With ωB97M-V/SMD//B3LYP-D4, we obtain for the aqueous cleavage of the Si-N bond of Si(OH)3-NHSiH3 (a cluster model of silicon nitride) by HF with HCl (3 further explicit waters, etchant at 1 mol/L, its parts already together, associative path) (remark: this method missed its lab check; ωB97M-V's Si-N barriers are far below those from measured etch rates) a ΔG‡ at 25 °C (maximum rise in G from the reactants or any prior minimum) of 21.1 kJ mol⁻¹ and a lg(k/s⁻¹) per bond from Eyring theory at 25 °C and c(preassociated etchant) = 1 mol/L of 9.1.